F1 Fe1 O1 in C2 | r²SCAN+U | magnetic moment 0.00 μB/atom
D024 TiPt3 | GGA-PBE | magnetic moment 0.00 μB/atom